DFT results

With r²SCAN, we obtain for Pt3Nb (No. 221) a bulk modulus of 269 GPa. Calculations on Sn3ZnO4 (No. 99) with rev-vdW-DF2 yield a calculated band gap of 1.22 eV. Calculations on Zr2Hf3N5 (No. 166) (under uniaxial strain of +1% in the [1-100] direction) with r²SCAN yield a volume of 11.8 Å³ per atom. With MACE-MPA-0 (machine-learned potential), we obtain for InCu2ScO4 (No. 12) (+3% biaxial strain in (010), no Poisson relaxation) an energy relative to the unstrained cell of 22.53 meV/atom and a mean in-plane stress, positive in tension of 8.241 GPa. With PET-OMAD-S (machine-learned potential), we obtain for WNb6C2As5 (No. 156) (remark: without LO-TO splitting) a highest zone-center phonon of 544 cm⁻¹. With r²SCAN, we obtain for SnZnO2 (No. 99) (remark: doubtful: it includes the strain energy of another functional's geometry) a formation energy of -1.27 eV per atom. Calculations on wolframite-type ScTaO4 (P2/c) with TPSS yield a calculated band gap of 4.14 eV. Calculations on Ir2CoHfSi4 (No. 6) (ε_biax = +1.5% in the (001) plane) with PET-MAD-S 1.6 (machine-learned potential) yield a volume of 14.5 Å³ per atom. With LDA, we obtain for ZnCdMg2O4 (No. 123) an elastic constant C33 of 298.0 GPa, an elastic constant C44 of 90.32 GPa, a Poisson's ratio (Hill average) of 0.280, a longitudinal speed of sound in a polycrystal of 7.168 km/s, a transverse speed of sound in a polycrystal of 3.965 km/s and an elastic Debye temperature of 604.7 K. Calculations on Ta2CN (No. 187) (under uniaxial strain of -1.2% in the [0001] direction) with PBEsol yield a density of states within about 0.2 eV of the Fermi level of 0.511 states/eV per atom and a mean Fermi velocity of 3.968 10⁵ m/s. With HSE06@PBE, we obtain for SnPbO2 (No. 99) (under uniaxial strain of +1% in the [001] direction) a calculated band gap of 1.15 eV. With PBE, we obtain for Li2TaNbN4 (C2/m) a volume of 10.6 Å³ per atom. With MACE-MPA-0 (machine-learned potential), we obtain for Si2GeO6 (No. 5) (ε_biax = +0.8% in the (010) plane) a volume of 13.8 Å³ per atom. Calculations on TiZrSi2 (No. 31) with PBEsol yield a lattice constant a of 3.702 Å, a lattice constant b of 6.697 Å, a lattice constant c of 5.139 Å, a density of 5.090 g/cm³, a mean distance to the nearest neighbour of 2.526 Å and a shortest distance from Si to its first shell of neighbours of 2.428 Å. Calculations on TiS2 (P-3m1) (-1.2% biaxial strain in the (0001) plane) with GFN1-xTB (tight binding) (remark: doubtful: it relaxed to a cell whose proportions differ from the given one's by over 8%) yield a lowest optical phonon at the zone centre (negative if imaginary) of 229.3 cm⁻¹. Calculations on ScGe2SbTe5 (P3m1) with rev-vdW-DF2 yield a volume of 29.2 Å³ per atom.